[r2SCAN+SOC] ThOs2B2 (Fddd), +1.5% biaxial strain in the (010) plane, other dimensions held: calculated VBM–CBM gap = 0.00 eV
[TPSS] WTa3C2N2 (Cm), (100) in-plane biaxial strain of +2.4%: average DOS within approximately ±0.2 eV of the Fermi level = 0.414 states/eV per atom